Calculated properties

gaseous Cu(dmae)2, name: bis(2-dimethylaminoethoxo)copper by G0W0@ωB97X-D3(BJ)//ωB97X-D3(BJ) (remark: not checked against measurements) → negative of the energy of occupied level 7 relative to vacuum, counted from the highest, degenerate levels grouped 9.8 eV, negative of the energy of occupied level 8 relative to vacuum, counted from the highest, degenerate levels grouped 9.8 eV, negative of the energy of occupied level 9 relative to vacuum, counted from the highest, degenerate levels grouped 10.0 eV, negative of the energy of occupied level 10 relative to vacuum, counted from the highest, degenerate levels grouped 10.2 eV, negative of the energy of occupied level 11 relative to vacuum, counted from the highest, degenerate levels grouped 10.5 eV, negative of the energy of occupied level 12 relative to vacuum, counted from the highest, degenerate levels grouped 10.8 eV